compound  system  functional  remark  result
dissociation of adsorbed CH3C(CH)OH into adsorbed CH2C(CH)OH and H on Cu(111)  -  harmonic transition-state theory on RPBE//rev-vdW-DF2  -  log10(k1/s⁻¹), forward step, T = 200 °C -3.7; log10(k1/s⁻¹), forward step, T = 300 °C -0.9; log10(k1/s⁻¹), forward step, T = 400 °C 1.1; log10 of the reverse reaction rate per site in s⁻¹ at unit coverages and 300 °C 7.8
Al on In's site with added H near the interface of amorphous Al2O3 on amorphous In3GaZn2O8  0.1 Å into the amorphous Al2O3 from interface 1  r2SCAN  one site in one model; this method missed its lab check  O-H bond distance, charge state +1 0.972 Å; harmonic O-H bond-stretching frequency, q = +1 3644 cm-1; anharmonic O-H stretch wavenumber, charge state +1 3457 cm-1; harmonic O–²H stretching frequency, charge state +1 2653 cm-1; anharmonic fundamental O–²H stretch wavenumber, charge state +1 2553 cm-1
complex of MoCl3 with CH3Cl produced in the gas-phase abstraction reaction between MoCl4 and CH3  quartet  r2SCAN-D4//ωB97X-D3(BJ)  not checked against measurements  298 K enthalpy referenced to the isolated reactants -11.3 kJ/mol
reaction 2 RuCp2(g) + 3 SiH4(g) → Ru2Si3(s) + 2 CpH(g) + 5 C2H4(g)  -  CCSD(T) with measured sublimation enthalpies and rev-vdW-DF2's formation energy of the solid  -  enthalpy of reaction at 298 K -3.05 eV
aqueous ionization of [Fe(C2H7O7P2)(OH)(H2O)4]⁺ to [Fe(C2H6O7P2)(OH)(H2O)3] and H⁺ accompanied by H2O loss  ligand, in any protonation state: 1-hydroxyethane-1,1-diphosphonate  ωB97M-V/C-PCM//B3LYP-D4 with no outer waters and a literature proton hydration energy  the same calculation in ωB97M-V/SMD missed its lab check  −log Ka at 25 °C -7.9
hydroxylated α-Al2O3(0001), with 15.3 bridging OH per nm², after adsorbing 5.8 HCl per nm²  1.37 nm² cell  r2SCAN+rVV10  -  mean Bader charge (added Cl held by hydrogen bonds alone) -0.66 e
thermal ALD of Ni2Si on Ni-terminated δ-Ni2Si(100) (axes b < a < c) from Ni(iPr-dad)2, then SiHCl3, then H2  doses: 10 Pa for 2 s then 100 Pa for 10 s then 100 Pa for 10 s, with 5 s purges, iPr-dad: 1,4-diisopropyl-1,4-diazabutadiene  a mean-field microkinetic model on optB88-vdW//rev-vdW-DF2 (worse than guessing on published processes)  this model missed its lab check; growth from the precursor alone may be false; the model has no sink for the precursor's carbon, so any that stays limits growth; some by-products' volatility is assumed; unlimited, CVD-like growth from an endless supply of gas, with solid C favoured  net number of Ni atoms deposited per unit area per cycle at 400 °C 200 atoms/nm²; net number of Si atoms deposited per unit area per cycle at 400 °C 100 atoms/nm²
an isolated pair of neutral As and Os atoms  lowest electronic state found, the interaction energy over the bare nuclei's repulsion  scalar-relativistic r2SCAN  not checked against measurements  screening function at r = 0.8 Å 0.0112; screening function at r = 0.9 Å 0.00769